r²SCAN+rVV10 gives tetragonal Ba5Sb2O2 (space group P4/mmm, #123) a √⟨u²⟩ per Cartesian component for Ba at 0 K of 0.044 Å, a √⟨u²⟩ per Cartesian component for Sb at 0 K of 0.044 Å and a √⟨u²⟩ per Cartesian component for O at 0 K of 0.069 Å.
r2SCAN gives monoclinic Rb2Se2O7 (space group C2/c, #15) a √⟨u²⟩ per Cartesian component for Rb at 0 K of 0.055 Å, a √⟨u²⟩ per Cartesian component for Se at 0 K of 0.045 Å and a √⟨u²⟩ per Cartesian component for O at 0 K of 0.076 Å.